First-principles data

Compound & Symmetry & System & Functional & Remark & Result \\
\hline
LaRhAs & I41md & -2.25% biaxial strain in the (001) plane & DFT-HSE06 & - & density of states N(E) averaged over approximately EF ± 0.2 eV 0.344 states/eV per atom; strain energy 7.940 meV/atom; half-trace of the in-plane stress tensor (compression negative) -2.766 GPa \\
ZrNi4Ga & F-43m & - & DFT (LDA) & - & density of states N(E) averaged over approximately EF ± 0.2 eV 0.838 states/eV per atom \\
CoCuIn3 & P3m1 & +2% biaxial strain in the (11-20) plane & SCAN & - & density of states N(E) averaged over approximately EF ± 0.2 eV 0.352 states/eV per atom \\
Sc₄PdNi₂Cu & R3̄m & sheared by +1.5% between the [0001] and [11̄00] axes & DFT (LDA) & - & density of states N(E) averaged over approximately EF ± 0.2 eV 0.684 states/eV per atom \\
TiCo2Pt & P4/mmm & -2.25% biaxial strain in the (001) plane, other dimensions held & PBEsol+SOC & - & density of states N(E) averaged over approximately EF ± 0.2 eV 0.926 states/eV per atom; maximum site-projected spin moment 1.005 μB; largest single-atom μ_orb (magnitude) 0.059 μB \\
Mg₄RhZn & P4/mmm & - & DFT (LDA) & - & density of states N(E) averaged over approximately EF ± 0.2 eV 0.314 states/eV per atom \\
HgP₂ & P3̄m1 & - & DFT (LDA) & doubtful: it relaxed to a cell whose proportions differ from the given one's by over 8% & density of states N(E) averaged over approximately EF ± 0.2 eV 0.180 states/eV per atom; average Fermi velocity 6.667 10⁵ m/s; polycrystalline shear modulus in the Voigt-Reuss-Hill approximation 12.33 GPa; modulus of elasticity (Hill average) 33.13 GPa; elastic constant C11 121.4 GPa; elastic constant C12 28.65 GPa \\
CdGdPtGe₂ & I4̄m2 & - & DFT-HSE06 & - & density of states N(E) averaged over approximately EF ± 0.2 eV 0.177 states/eV per atom; spin polarization near the Fermi level -6.70 %; maximum site-projected spin moment 7.138 μB \\
Hg₂SnPbAs₄ & I4̄2m & - & DFT-HSE06 & - & density of states N(E) averaged over approximately EF ± 0.2 eV 0.077 states/eV per atom; polycrystalline shear modulus in the Voigt-Reuss-Hill approximation 23.85 GPa; modulus of elasticity (Hill average) 62.21 GPa; elastic constant C11 73.11 GPa; elastic constant C12 42.55 GPa; elastic constant C13 43.06 GPa \\
Rh (metallic rhodium) & P6₃/mmc & biaxially strained by +1% in the (0001) plane & DFT (LDA) & - & density of states N(E) averaged over approximately EF ± 0.2 eV 1.449 states/eV per atom; average Fermi velocity 4.182 10⁵ m/s; strain energy 5.215 meV/atom; half-trace of the in-plane stress tensor (compression negative) 5.776 GPa \\
CaNiLiGa & R3m & in the unit cell of SrNiLiGa & M11-L & - & density of states N(E) averaged over approximately EF ± 0.2 eV 0.710 states/eV per atom \\
Ti₂ZrS₄Se₂ & P3m1 & - & v2-sregTM & - & density of states N(E) averaged over approximately EF ± 0.2 eV 0.134 states/eV per atom \\